DFT results

[CCSD(T)//ωB97X-D3(BJ)] reaction GeCl(NH2)2(g) + e⁻ → Ge(NH2)2⁺(g) + Cl(g) + 2e⁻ (remark: not checked against measurements): reaction threshold energy from thermochemistry at 0 K = 10.69 eV
[RPBE//rev-vdW-DF2] dissociation of adsorbed CH3C(O)N into adsorbed CH3CO and N on Co(0001) (remark: not checked against measurements): ΔE_rxn (species adsorbed separately) = 0.54 eV
[r2SCAN+SOC + Boltzmann transport with a constant relaxation time] RhSe2 (rhodium diselenide) [Pnma], r2SCAN-optimized geometry with lattice parameters b < c < a (remark: the same calculation in r2SCAN missed its lab check on Hall coefficients for a constant mean free path; it has a gap, or nearly one, in some functional, so may be no metal): ordinary low-field Hall coefficient RH for B ∥ a at 295 K (negative for electrons) = -47.0 ×10⁻¹⁰ m³/C, normal Hall coefficient at 295 K (low field along b, negative for n-type conduction) = -113 ×10⁻¹⁰ m³/C, RH (ordinary, B → 0, B ∥ c, T = 295 K, negative if electron-like) = -78.4 ×10⁻¹⁰ m³/C, orientation-averaged normal Hall coefficient at 295 K (low field, negative for n-type conduction) = -79.5 ×10⁻¹⁰ m³/C
[r2SCAN-D4//ωB97X-D3(BJ)] reaction TaO(NH2)(g) + e⁻ → TaO(g) + NH2⁻(g) (remark: not checked against measurements): reaction threshold energy from thermochemistry at 0 K = 3.58 eV
[r2SCAN+rVV10//rev-vdW-DF2] reaction H2O* → OH* + H* on Si-terminated CoSi2(111) precovered with 5.4 SiCl per nm², surface cell area 1.12 nm² (remark: the same calculation in rev-vdW-DF2 missed its lab check on clean surfaces' barriers): Ea from the adsorbed reactant = 0.38 eV, reverse barrier referenced to the products adsorbed separately = 0.98 eV, transition-state energy relative to that on the clean surface, both referenced to the gas phase = -0.09 eV
[r²SCAN] diamond-cubic Ge [Fd-3m], Si on Ge's site next to interstitial H, at the measured lattice, charge +1, C3v symmetry, local vibrational mode: the 4th highest of 4: mode kinetic energy fraction on the defect Si = 0.75, fractional contribution to the mode kinetic energy from a Ge neighbour 1.69 Å away from the H of the defect = 0.10, fraction of the mode's kinetic energy on a Ge atom 2.38 Å from the defect's Si atom (larger fraction of 2 such atoms) = 0.04, squared amplitude of the normalised mass-weighted eigenvector on a Ge atom 2.38 Å from the defect Si, smaller of 2 such values = 0.03, mode kinetic energy fraction on the defect H = 0.02, angle of the mode eigenvector to a ⟨111⟩ axis at the defect's silicon atom = 1 deg
[unimolecular rate theory on ωB97M-V//PBE0-D3(BJ)] gaseous MoOF3, 10 Pa in 100 Pa of N2 (remark: this method missed its lab check on main-group rates): log10 of an upper bound on the total one-step unimolecular decomposition rate in s⁻¹ at 100 °C = -46.2, log10 of an upper bound on the total one-step unimolecular decomposition rate in s⁻¹ at 200 °C = -33.0, log10 of an upper bound on the total one-step unimolecular decomposition rate in s⁻¹ at 300 °C = -24.5, log10 of an upper bound on the total one-step unimolecular decomposition rate in s⁻¹ at 400 °C = -18.7
[B2GP-PLYP-D3(BJ)//ωB97X-D3(BJ)] gas-phase dissociative ionization e⁻ + BF3(OMe2) → BF2(OMe2)⁺ + F + 2 e⁻ (remark: not checked against measurements): reaction threshold energy from thermochemistry at 0 K = 12.25 eV
[CCSD(T) with measured sublimation enthalpies] the reaction Ir(C2H4)2Cp(g) + 5/2 H2(g) → Ir(s) + 9/2 C2H4(g): reaction enthalpy ΔH at T = 298 K = 0.20 eV
[r2SCAN+rVV10//rev-vdW-DF2] nitrogen adatom layer on the HfN(100) surface exposing both hafnium and nitrogen, surface cell area 1.03 nm² (remark: not checked against measurements; the program warned about an electronic state): mean reaction energy per adsorbate for forming the adlayer from N2(g), at 1.0 nm⁻² = 0.01 eV
[B2GP-PLYP-D3(BJ)//ωB97X-D3(BJ)] CClI2 + I⁺ + 2e⁻ channel in the electron ionization of gas-phase CClI3 (remark: this method's mean absolute error is over its lab check's limit): reaction threshold energy from thermochemistry at 0 K = 11.92 eV
[r2SCAN+rVV10] a-SiO2 surface at a coverage of 4.1 OH/nm², band of the bend of OH bonded to Si (mixed with the Si-O stretch of OH bonded to Si; the 3rd highest in wavenumber of 3 such; 2 modes per cell) at the reacting site after the step O-H* + SiMe3Cl → O-SiMe3* + HCl, cell area 1.5 nm² (remark: such values missed their lab check in r2SCAN+rVV10; one small patch, and a learned potential made the glass; the product may have lower forms): ω_harm (intensity-weighted mean) = 914 1/cm
[harmonic transition-state theory on rev-vdW-DF2] elementary step O2* → 2O* on Rh(111) with a Cl precoverage of 6.0 × 10¹⁴ atoms/cm², surface cell area 1.01 nm² (remark: this method missed its lab check on clean surfaces' barriers): lg(k_fwd/s⁻¹) at 200 °C = 10.0, lg(k_fwd/s⁻¹) at 300 °C = 10.5, lg(k_fwd/s⁻¹) at 400 °C = 10.9, lg(k_rev/s⁻¹) at 300 °C, site-normalised, unit coverages = -6.6
[r2SCAN with a full core hole] a-In2O3, O atom (neighbours In at 2.11 Å (which has 6 O), In at 2.11 Å (6 O), In at 2.16 Å (6 O), In at 2.35 Å (6 O)), quenched structure 4, no defects, broadening of 1 eV, energy axis shifted so the ZnO peak matches experiment (remark: such values missed their lab check; a learned potential made the glass): O K-edge absorption onset at a cross section of 0.25 Mb = 531.87 eV, intensity-weighted mean energy of the O K-edge absorption (528–548 eV) = 537.92 eV, position of the 1st of 2 absorption peaks at the O K edge = 533.6 eV, O K-edge XAS peak position (peak 2 of 2) = 538.4 eV
[transition-state theory on optB88-vdW//r2SCAN+rVV10] hydroxylated monoclinic ZrO2(-111), with 4.5 bridging OH per nm², tetrakis(dimethylamido)hafnium adsorbed on a full inhibitor layer of butylphosphonic acid (bound by BuPO3H2 + OH* → PC4H10O3* + H2O; 4.5 per nm²), 1.33 nm² cell, gas at 10 Pa (remark: not checked against measurements; the reference layer relaxed to a lower form; with estimated vibrations): lg θeq for molecular adsorption at 250 °C, with no reactions considered = -6.5
[PBEsol on r2SCAN+rVV10 geometries] unsupported 6-cation-layer Hf0.5Zr0.5O2 (110) slab cleaved from the tetragonal P42/nmc phase, Miller indices referred to a 3.6 × 3.6 × 5.2 Å cell, alternating Hf and Zr planes, 1 HF adsorbed per 26 Å² cell on each surface (remark: not checked against measurements; it may have no barrier to the lower form; sensitive to the arrangement of H; only metastable): absolute vacuum-level difference between the two surfaces = 0.01 eV